Task: estimate the the Boltzmann equation for a metal (r2SCAN, scaled by Ziman's formula, with PBEsol's spin-orbit correction) result for ScIrSi in Pnma, orthorhombic.
Answer: phonon-limited resistivity at 77 K from the Ziman formula (r2SCAN, including any spin-orbit correction) 11.11 μΩ·cm

Task: estimate the the Boltzmann equation for a metal (r2SCAN, scaled by Ziman's formula, with PBEsol's spin-orbit correction) result for HfTi$_2$N in Cmmm, orthorhombic.
Answer: phonon-limited resistivity at 77 K from the Ziman formula (r2SCAN, including any spin-orbit correction) 2.43 μΩ·cm

Task: estimate the the Boltzmann equation for a metal (r2SCAN, scaled by Ziman's formula, with PBEsol's spin-orbit correction) result for NaAuGe in Imm2, orthorhombic.
Answer: phonon-limited resistivity at 77 K from the Ziman formula (r2SCAN, including any spin-orbit correction) 3.89 μΩ·cm

Q: What does the Boltzmann equation for a metal (r2SCAN, scaled by Ziman's formula, with PBEsol's spin-orbit correction) give for YHf2N3 in P-3m1?
A: The phonon-limited resistivity at 77 K from the Ziman formula (r2SCAN, including any spin-orbit correction) is 1.61 μΩ·cm.

Task: estimate the the Boltzmann equation for a metal (r2SCAN, scaled by Ziman's formula, with PBEsol's spin-orbit correction) result for Ti$_3$TaC$_4$ in Pm$\bar{3}$m, cubic.
Answer: phonon-limited resistivity at 77 K from the Ziman formula (r2SCAN, including any spin-orbit correction) 0.96 μΩ·cm

Task: estimate the the Boltzmann equation for a metal (r2SCAN, scaled by Ziman's formula, with PBEsol's spin-orbit correction) result for Ta5Se2 in I4/mmm.
Answer: phonon-limited resistivity at 77 K from the Ziman formula (r2SCAN, including any spin-orbit correction) 12.26 μΩ·cm

Task: estimate the the Boltzmann equation for a metal (r2SCAN, scaled by Ziman's formula, with PBEsol's spin-orbit correction) result for epsilon-Cu$_3$Sn in Pmmn, orthorhombic.
Answer: phonon-limited resistivity at 77 K from the Ziman formula (r2SCAN, including any spin-orbit correction) 1.20 μΩ·cm

Task: estimate the the Boltzmann equation for a metal (r2SCAN, scaled by Ziman's formula, with PBEsol's spin-orbit correction) result for Sr$_2$IrO$_3$ in Immm, orthorhombic.
Answer: phonon-limited resistivity at 77 K from the Ziman formula (r2SCAN, including any spin-orbit correction) 1.49 μΩ·cm

Task: estimate the the Boltzmann equation for a metal (r2SCAN, scaled by Ziman's formula, with PBEsol's spin-orbit correction) result for Hf$_3$SiN in Cmcm, orthorhombic.
Answer: phonon-limited resistivity at 77 K from the Ziman formula (r2SCAN, including any spin-orbit correction) 4.06 μΩ·cm

Q: What does the Boltzmann equation for a metal (r2SCAN, scaled by Ziman's formula, with PBEsol's spin-orbit correction) give for Ti2ReHg in P4/mmm?
A: The phonon-limited resistivity at 77 K from the Ziman formula (r2SCAN, including any spin-orbit correction) is 4.99 μΩ·cm.

Task: estimate the the Boltzmann equation for a metal (r2SCAN, scaled by Ziman's formula, with PBEsol's spin-orbit correction) result for Lu$_2$BC$_2$ in I4/mmm, tetragonal.
Answer: phonon-limited resistivity at 77 K from the Ziman formula (r2SCAN, including any spin-orbit correction) 2.53 μΩ·cm

Task: estimate the the Boltzmann equation for a metal (r2SCAN, scaled by Ziman's formula, with PBEsol's spin-orbit correction) result for Sc$_3$PtCu$_2$ in P$\bar{3}$m1, trigonal (spin-orbit: if heavy).
Answer: phonon-limited resistivity at 77 K from the Ziman formula (r2SCAN, including any spin-orbit correction) 5.48 μΩ·cm

Task: estimate the the Boltzmann equation for a metal (r2SCAN, scaled by Ziman's formula, with PBEsol's spin-orbit correction) result for Sc4SbTe3 in I4/mmm.
Answer: phonon-limited resistivity at 77 K from the Ziman formula (r2SCAN, including any spin-orbit correction) 7.09 μΩ·cm

Q: What does the Boltzmann equation for a metal (r2SCAN, scaled by Ziman's formula, with PBEsol's spin-orbit correction) give for V3W5 in P4/mmm?
A: The phonon-limited resistivity at 77 K from the Ziman formula (r2SCAN, including any spin-orbit correction) is 0.63 μΩ·cm.

Task: estimate the the Boltzmann equation for a metal (r2SCAN, scaled by Ziman's formula, with PBEsol's spin-orbit correction) result for ScHfRh$_2$ in Fm$\bar{3}$m, cubic.
Answer: phonon-limited resistivity at 77 K from the Ziman formula (r2SCAN, including any spin-orbit correction) 3.40 μΩ·cm

Task: estimate the the Boltzmann equation for a metal (r2SCAN, scaled by Ziman's formula, with PBEsol's spin-orbit correction) result for Ti5CuSb3 in P63/mcm.
Answer: phonon-limited resistivity at 77 K from the Ziman formula (r2SCAN, including any spin-orbit correction) 7.05 μΩ·cm

Q: What does the Boltzmann equation for a metal (r2SCAN, scaled by Ziman's formula, with PBEsol's spin-orbit correction) give for YAgSb$_2$ in P4/nmm, tetragonal?
A: The phonon-limited resistivity at 77 K from the Ziman formula (r2SCAN, including any spin-orbit correction) is 5.32 μΩ·cm.

Q: What does the Boltzmann equation for a metal (r2SCAN, scaled by Ziman's formula, with PBEsol's spin-orbit correction) give for NaPt$_3$Be$_2$ in P4/mmm, tetragonal (spin-orbit: if heavy)?
A: The phonon-limited resistivity at 77 K from the Ziman formula (r2SCAN, including any spin-orbit correction) is 0.99 μΩ·cm.

Task: estimate the the Boltzmann equation for a metal (r2SCAN, scaled by Ziman's formula, with PBEsol's spin-orbit correction) result for BiSc$_4$Te$_3$ in R3m, rhombohedral (spin-orbit: if heavy).
Answer: phonon-limited resistivity at 77 K from the Ziman formula (r2SCAN, including any spin-orbit correction) 10.00 μΩ·cm

Task: estimate the the Boltzmann equation for a metal (r2SCAN, scaled by Ziman's formula, with PBEsol's spin-orbit correction) result for Hf$_3$ZnN in Cmcm, orthorhombic.
Answer: phonon-limited resistivity at 77 K from the Ziman formula (r2SCAN, including any spin-orbit correction) 7.66 μΩ·cm

Task: estimate the the Boltzmann equation for a metal (r2SCAN, scaled by Ziman's formula, with PBEsol's spin-orbit correction) result for Zr$_3$SnN in Cmcm, orthorhombic.
Answer: phonon-limited resistivity at 77 K from the Ziman formula (r2SCAN, including any spin-orbit correction) 4.98 μΩ·cm

Q: What does the Boltzmann equation for a metal (r2SCAN, scaled by Ziman's formula, with PBEsol's spin-orbit correction) give for YAuIn2 in I4/mmm?
A: The phonon-limited resistivity at 77 K from the Ziman formula (r2SCAN, including any spin-orbit correction) is 4.41 μΩ·cm.

Task: estimate the the Boltzmann equation for a metal (r2SCAN, scaled by Ziman's formula, with PBEsol's spin-orbit correction) result for Pd$_2$PtAg in R$\bar{3}$m, rhombohedral (spin-orbit: if heavy).
Answer: phonon-limited resistivity at 77 K from the Ziman formula (r2SCAN, including any spin-orbit correction) 2.47 μΩ·cm

Q: What does the Boltzmann equation for a metal (r2SCAN, scaled by Ziman's formula, with PBEsol's spin-orbit correction) give for Sr2IrCu in R3m?
A: The phonon-limited resistivity at 77 K from the Ziman formula (r2SCAN, including any spin-orbit correction) is 5.09 μΩ·cm.

Task: estimate the the Boltzmann equation for a metal (r2SCAN, scaled by Ziman's formula, with PBEsol's spin-orbit correction) result for K$_2$Pd$_2$Sn in P$\bar{3}$m1, trigonal.
Answer: phonon-limited resistivity at 77 K from the Ziman formula (r2SCAN, including any spin-orbit correction) 6.94 μΩ·cm

Q: What does the Boltzmann equation for a metal (r2SCAN, scaled by Ziman's formula, with PBEsol's spin-orbit correction) give for B19 AuCd in Pmma, orthorhombic?
A: The phonon-limited resistivity at 77 K from the Ziman formula (r2SCAN, including any spin-orbit correction) is 2.34 μΩ·cm.

Task: estimate the the Boltzmann equation for a metal (r2SCAN, scaled by Ziman's formula, with PBEsol's spin-orbit correction) result for HfTiC2 in R-3m.
Answer: phonon-limited resistivity at 77 K from the Ziman formula (r2SCAN, including any spin-orbit correction) 0.82 μΩ·cm

Task: estimate the the Boltzmann equation for a metal (r2SCAN, scaled by Ziman's formula, with PBEsol's spin-orbit correction) result for Sr2PtAs2 in C2/m.
Answer: phonon-limited resistivity at 77 K from the Ziman formula (r2SCAN, including any spin-orbit correction) 21.86 μΩ·cm

Task: estimate the the Boltzmann equation for a metal (r2SCAN, scaled by Ziman's formula, with PBEsol's spin-orbit correction) result for Zr$_6$Tc$_5$Au in Immm, orthorhombic.
Answer: phonon-limited resistivity at 77 K from the Ziman formula (r2SCAN, including any spin-orbit correction) 2.23 μΩ·cm

Task: estimate the the Boltzmann equation for a metal (r2SCAN, scaled by Ziman's formula, with PBEsol's spin-orbit correction) result for Ba$_3$LaAu$_4$ in P4/mmm, tetragonal.
Answer: phonon-limited resistivity at 77 K from the Ziman formula (r2SCAN, including any spin-orbit correction) 10.24 μΩ·cm

Q: What does the Boltzmann equation for a metal (r2SCAN, scaled by Ziman's formula, with PBEsol's spin-orbit correction) give for Ba$_2$Pt$_3$ in P$\bar{3}$m1, trigonal (spin-orbit: if heavy)?
A: The phonon-limited resistivity at 77 K from the Ziman formula (r2SCAN, including any spin-orbit correction) is 7.08 μΩ·cm.

Q: What does the Boltzmann equation for a metal (r2SCAN, scaled by Ziman's formula, with PBEsol's spin-orbit correction) give for HfZr$_3$N$_4$ in P$\bar{6}$m2, hexagonal (spin-orbit: if heavy)?
A: The phonon-limited resistivity at 77 K from the Ziman formula (r2SCAN, including any spin-orbit correction) is 2.67 μΩ·cm.